First-principles data

Within LAK on r²SCAN geometries, a Zn atom (bonded to 3 O; 2.38 Å from the defect) at interstitial H (charge +1; as a hydroxyl; nearest metals Zn at 2.4 Å, Ga at 2.5 Å, Zn at 2.7 Å, Zn at 3.3 Å and Zn at 3.3 Å) in reduced-density amorphous InGaZnO4 (ρ = 4.75 g cm⁻³) (remark: such values missed their lab check; a learned potential made the glass; includes a lasting rearrangement of the glass) is found to have a quadrupole coupling C_Q of ⁶⁷Zn of 45.7 MHz.